Simulation summary

r2SCAN predicts that BeZnSi2As4 (I-4) has a maximum directional lattice thermal conductivity at 300 K from the Boltzmann transport equation with r2SCAN of 40.51 W/m-K.